{"compound": "carborundum (SiC)", "space_group": "F-43m, cubic", "system": "C interstitial at the Si-core Lomer dislocation, Burgers vector 1/2⟨110⟩, line along ⟨110⟩, glide plane (001), core structure: 5/7 ring, one defect per 12.3 Å of line", "method": "HSE06 on r²SCAN geometries", "remark": "not checked against measurements; the crystal between the cell's cores is strongly sheared", "most stable charge state at the dislocation core with the Fermi level at mid-gap [e]": 1, "most stable charge state in the bulk with the Fermi level at mid-gap [e]": 1, "ε(+2/+1) − E_VBM,bulk at the core [eV]": 0.81, "ε(+1/0) − E_VBM,bulk at the core [eV]": 1.30, "charge transition level ε(+2/+1) in the bulk, relative to the VBM [eV]": 1.03, "charge transition level ε(+1/0) in the bulk, relative to the VBM [eV]": 1.74}
{"compound": "gallium(III) arsenide (GaAs)", "space_group": "F-43m, cubic", "system": "Ge substituting for Ga at the Ga-core Lomer edge dislocation, Burgers vector 1/2⟨110⟩, line along ⟨110⟩, glide plane (001), core structure: 5/7 ring, one defect per 16.0 Å of line", "method": "HSE06 on r²SCAN geometries", "remark": "not checked against measurements; the crystal between the cell's cores is strongly sheared", "ground-state charge of the core-segregated defect, Fermi level 47% of the gap above the valence band edge [e]": 1, "stable q (bulk site, EF 47% of the way from VBM to CBM) [e]": 1}
{"compound": "elemental silicon (Si)", "space_group": "Fd-3m, cubic", "system": "Te dopant on the Si lattice site at the Shockley partial with 90° between its line and Burgers vector, Burgers vector 1/6⟨112⟩, line along ⟨110⟩, glide plane (111), core structure: glide set, with the single-period reconstruction, one defect per 15.4 Å of line", "method": "HSE06 on r²SCAN geometries", "remark": "not checked against measurements", "most stable charge state at the dislocation core with the Fermi level at mid-gap [e]": 0.00, "most stable charge state in the bulk with the Fermi level at mid-gap [e]": 2, "ε(+1/0) − E_VBM,bulk at the core [eV]": 0.48, "charge transition level ε(+2/+1) in the bulk, relative to the VBM [eV]": 0.76, "charge transition level ε(+1/0) in the bulk, relative to the VBM [eV]": 1.02}